DFT results

Ru in P63/mmc, hexagonal, atomic O_ads on the (0001) face, unreconstructed, with the A step (close-packed, with a square microfacet), on the vicinal (01-19) surface with terraces 10.5 Å wide on average, between A and B steps in turn, one O per 8.1 Å of step, with O at the step, in an fcc hollow, bonded to 2 Ru of the terrace and 1 Ru of the step's foot by PBEsol (remark: not checked against measurements; on a coarse k-mesh; may be a saddle) -> relative energy (lowest-energy step site set to zero) 0.58 eV
Rh in Fm-3m, cubic, atomic O_ads on the (111) face, unreconstructed, with the B step (close-packed, with a triangular microfacet), on the vicinal (332) surface with terraces 12.3 Å wide, one O per 8.0 Å of step, with O at the step, bonded to 2 Rh of the step's edge and 1 Rh of the step's foot by PBEsol (remark: not checked against measurements; on a coarse k-mesh; may be a saddle) -> relative energy (lowest-energy step site set to zero) 0.46 eV
Cu in Fm-3m, cubic, atomic S_ads on the (100) face, unreconstructed, with the step along [011], on the vicinal (9 -1 1) surface with terraces 11.4 Å wide, one S per 7.6 Å of step, with S at the step, bonded to 2 Cu of the step's foot, 2 Cu of the terrace and 1 Cu of the step's edge by PBEsol (remark: not checked against measurements; on a coarse k-mesh; may be a saddle) -> relative energy (lowest-energy step site set to zero) 0.19 eV
Mo in Im-3m, cubic, atomic C_ads on the (110) face, unreconstructed, with the step along [1-11], on the vicinal (5 4 -1) surface with terraces 11.5 Å wide, one C per 8.1 Å of step, with C at the step, bonded to 2 Mo of the step's edge and 1 Mo of the terrace by PBEsol (remark: not checked against measurements; on a coarse k-mesh; may be a saddle) -> relative energy (lowest-energy step site set to zero) 0.41 eV